DFT results

r²SCAN+rVV10 shifted to the HSE06 gap predicts that InKFr2Br6 (Fm-3m, cubic) has a direct-transition absorption onset at α = 10 × 10⁴ cm⁻¹ of 4.76 eV, an absorption coefficient at 589 nm from direct transitions of 0.00 per μm and an ideal solar cell efficiency η (thickness L = 0.5 μm, direct absorption) of 0.0 %.